Computed values

* Ge(100) slab with I surface coverage of 6.3 atoms per square nanometre, built from the bare p(2×2) surface with buckled dimers, removal of one surface atom as GeI(g), 1.28 nm² cell: HSE06//r2SCAN+rVV10 (remark: not checked against measurements; an upper bound) E_removal (easiest site found, any ligands from the surface) 3.81 eV
* initially bare Si0.5Ge0.5(100), with buckled dimers (p(2×2)), after adsorbing 13.1 F per nm², removal of one surface atom as SiF4(g), 1.23 nm² cell: HSE06//r2SCAN+rVV10 (remark: not checked against measurements; a rebuilt layer, which a real surface needn't reach; an upper bound; one random arrangement of the alloy) E_removal (easiest site found, any ligands from the surface) 1.48 eV